Calculated properties

PBEsol on HSE06 geometries predicts that Al substituting for Si in 4H-silicon carbide (4H polytype, charge 0, spin 1/2, on the hexagonal site of Si, about C1 symmetry, nucleus: C with 3 Si at 1.85 to 1.86 Å and 1 Al at 2.01 Å, with the most spin) (remark: the cell is far too small for this state; sensitive to the k-mesh; rough, as it's sensitive to the k-mesh) has an A_iso(¹³C) of 3.94 MHz and an axial component b of the carbon-13 hyperfine tensor (A∥ = a + 2b) of 6.97 MHz.